r2SCAN predicts that H at an interstitial site in amorphous In-Ga-Zn oxide (In:Ga:Zn = 1:3:2 at. ratio) (charge +1, as a hydroxyl whose O is bonded to In at 2.14 Å, Zn at 2.17 Å, In at 2.27 Å, with the next O 2.25 Å from H) (remark: a learned potential made the glass; this method's wavenumbers just missed their lab check) has an O-H stretching mode frequency (harmonic) of 3609 cm^-1, a bond length d(O-H) of 0.974 Å and a net Bader charge of H of 0.62 e.

a collision-limit estimate on r2SCAN-D4//PBE0-D3(BJ) with Lindemann falloff predicts that the gas-phase reaction CH3CCN(CH3)CH3 → CH3N(CH3)CCCH2 + H (remark: not checked against measurements) has a log k upper limit (base 10, k in s⁻¹) at 300 °C and 100 Pa N2 of -13.6.

PBE0-D3(BJ)//ωB97X-D3(BJ) gives gaseous RuI2(CO)3 (name: tricarbonyldiiodoruthenium) (remark: not checked against measurements) an adiabatic ionization potential with rearrangement of the cation of 8.14 eV and an electron affinity (adiabatic) of 2.97 eV.

transition-state theory on optB88-vdW//r2SCAN+rVV10 predicts that tetrakis(dimethylamido)hafnium adsorbed on a full inhibitor layer of butylamine (bound by BuNH2 → C4H11N*; 1.7 per nm²) on amorphous Si3N4 film surface with NH2 and NH site densities of 4.3 and 4.3 nm⁻², respectively (1.16 nm² cell) (remark: not checked against measurements; one patch of a glass that a learned potential made; the reference layer relaxed to a lower form; the slab has a lower form; with estimated vibrations) has an Arrhenius activation energy for molecular desorption (250 °C) of 1.35 eV, a log10 of the molecular desorption rate constant in s⁻¹ at 150 °C of 7.9, a log10 of the molecular desorption rate constant in s⁻¹ at 250 °C of 11.0 and a log10 of the molecular desorption rate constant in s⁻¹ at 350 °C of 13.1.